Simulation summary

Q: What does r2SCAN+rVV10//rev-vdW-DF2 give for cyclic CCCCCH(O)CH adsorbed on the Mo(110) surface (remark: the same calculation in rev-vdW-DF2 missed its lab check)?
A: The ΔEf (vs. H2O(g), CH4(g), H2(g)) is 7.05 eV.

Q: What does HISS give for N on O's site in amorphous In-Ga-Zn oxide (In:Ga:Zn = 4:2:3) (at an O site originally bonded to In at 2.07 Å, In at 2.10 Å, In at 2.17 Å, Fermi level at the conduction band minimum, against ½N2 and ½O2) (remark: a learned potential made the glass; not checked against measurements, and a related check on crystals missed; a single hole may be bound too weakly; one site in one model)?
A: The energy required to form the defect in charge state 0 is 4.75 eV.

Q: What does HISS give for interstitial F in amorphous In-Ga oxide (In:Ga = 1:2) (at a site where it rests at charge -1 as a fluoride ion, with F bonded to Ga at 1.87 Å, Ga at 2.00 Å, Fermi level at the conduction band minimum, against ½F2) (remark: a learned potential made the glass; not checked against measurements; one site in one model)?
A: The energy required to form the defect in charge state -1 is -3.08 eV.

Task: estimate the r2SCAN+rVV10//rev-vdW-DF2 result for [CH3][N]1[Si]2[N]([CH3])[C]12[CH3] adsorbed on Ru(10-11) (remark: the same calculation in rev-vdW-DF2 missed its lab check; a bond is so stretched that an adsorbate may be little more than its pieces).
Answer: E_form using CH4, NH3, SiH4 and H2 gases as references 1.31 eV

Task: estimate the optB88-vdW//rev-vdW-DF2 result for CHCHCHCO adsorbed on Rh(211) (remark: the same calculation in rev-vdW-DF2 missed its lab check).
Answer: ΔEf (vs. CH4(g), H2O(g), H2(g)) 3.75 eV

Task: estimate the r²SCAN result for self-trapped holes (a peroxide at charge +2) in amorphous InGaZnO4 of low density (5.53 g/cm³) (on atoms within a few Å of an O site at the top of the valence band, originally bonded to Ga at 2.00 Å, Zn at 2.06 Å, In at 2.08 Å, In at 2.16 Å, Fermi level at the conduction band minimum, against the perfect film) (remark: a learned potential made the glass; not checked against measurements, and a related check on crystals missed; a single hole may be bound too weakly; one site in one model; includes a lasting rearrangement of the glass; a lower form of another sort isn't counted; the holes would rather be in the valence band).
Answer: energy required to form the defect in charge state +1 1.75 eV

Task: estimate the HSE06 result for N_O in amorphous In-Zn oxide (In:Zn = 1:1) (O site with nearest neighbors before doping at 1.93, 1.95, 2.18 Å (Zn) and 2.05 Å (In), EC − EF = 0, energies referred to ½N2 and ½O2) (remark: a learned potential made the glass; not checked against measurements, and a related check on crystals missed; one site in one model).
Answer: energy required to form the defect in charge state +1 5.14 eV and energy required to form the defect in charge state -1 4.35 eV

Q: What does HSE06 (relaxed in HSE06) give for substitutional N at the O site in a-InGaZnO with In:Ga:Zn = 3:1:1 (O site originally coordinated by Ga (1.87 Å) and three In (2.18, 2.25, 2.30 Å), EF at the CBM, referenced to ½N2 and ½O2) (remark: a learned potential made the glass; not checked against measurements, and a related check on crystals missed; one site in one model)?
A: The energy required to form the defect in charge state +1 is 5.95 eV, the energy required to form the defect in charge state 0 is 5.01 eV and the energy required to form the defect in charge state -1 is 3.92 eV.

Q: What does HISS give for a C vacancy near the interface of SiO2 on 4H-SiC(11-20) (0.8 Å into the 4H-SiC from interface 2, at a site bonded to 1 O + 3 Si, Fermi level at the VBM of 4H-SiC, against graphite) (remark: one site in one model; the defect moves or rebonds away from this site; includes a wider rearrangement of the stack; not checked against measurements)?
A: The formation energy of the 0 charge state is 0.17 eV.

Task: estimate the rev-vdW-DF2 result for Hf(NH)I4 on the Hf/N-terminated (100) surface of HfN (remark: this method missed its lab check; the program warned about an electronic state).
Answer: formation energy referenced to solid Hf and gas-phase HI, NH3 and H2 -10.70 eV

Task: estimate the optB88-vdW//rev-vdW-DF2 result for Zn(Me-amd) adsorbed on Ir(111) (Me-amd: N,N'-dimethylacetamidinate) (remark: the same calculation in rev-vdW-DF2 missed its lab check; some starts fell apart, so it may be short-lived).
Answer: formation energy referenced to solid Zn and gas-phase CH4, NH3 and H2 2.29 eV

Task: estimate the RPBE//rev-vdW-DF2 result for CH3C(O)CC(CH3)O on the Al/Ni-terminated (110) surface of NiAl (remark: the same calculation in rev-vdW-DF2 missed its lab check).
Answer: ΔEf (vs. CH4(g), H2O(g), H2(g)) 6.21 eV

Q: What does rev-vdW-DF2 give for surface-bound CH3NCH on (001)-oriented, Mo/N-terminated beta-phase Mo2N (remark: this method missed its lab check)?
A: The ΔEf (vs. CH4(g), NH3(g), H2(g)) is 1.02 eV.

Q: What does optB88-vdW//rev-vdW-DF2 give for CH2 on the Al/Sc-terminated (111) surface of Al3Sc (remark: the same calculation in rev-vdW-DF2 missed its lab check)?
A: The energy of formation from CH4(g) and H2(g) is 0.36 eV.

Task: estimate the RPBE//rev-vdW-DF2 result for CH3NH on the Co/Si-terminated (110) surface of CoSi2 (remark: the same calculation in rev-vdW-DF2 missed its lab check).
Answer: ΔEf (vs. CH4(g), NH3(g), H2(g)) 0.53 eV

Q: What does HSE06 give for O interstitial in amorphous In-Ga-Zn-O (In:Ga:Zn = 5:1:3) (at a site where it rests at charge 0 as a peroxide ion, with O bonded to Ga at 2.03 Å, Zn at 2.14 Å, In at 2.37 Å, and O bonded to Zn at 2.13 Å, Zn at 2.21 Å, In at 2.31 Å, Fermi level at the conduction band minimum, against ½O2) (remark: a learned potential made the glass; not checked against measurements, and a related check on crystals missed; a single hole may be bound too weakly; one site in one model)?
A: The energy required to form the defect in charge state -1 is 0.31 eV.